DFT-PBEsol gives Co2Ru2GeSi3 (space group Pm) a formation energy of -0.5 eV per atom.
DFT-PBE gives LiAg₄Sb₂ (space group R-3m) a density of 7.769 g/cm³, a mean distance to the nearest neighbour of 2.886 Å, a lattice constant a of 4.755 Å, a lattice constant c of 22.34 Å and a mean distance from the Li site to its 14 nearest neighbours of 3.277 Å.
optB88-vdW predicts that Ti4AlC2As (space group P-6m2) has a density of states within about 0.2 eV of the Fermi level of 0.597 states/eV per atom.
PBE+D3 predicts that MgZn2Se3 (space group Imm2) has a volume of 24 Å³ per atom.